Q: What does r2SCAN+rVV10 give for NEt3 adsorbed on Mo(110), with half a layer of O in threefold hollows (2×1) (coverage 0.89 per nm², intact)?
A: The shortest bond from adsorbate H to surface Mo is 2.52 Å, the largest change in C-N bond length on adsorption is 0.023 Å and the largest change in C-H bond length on adsorption is -0.013 Å.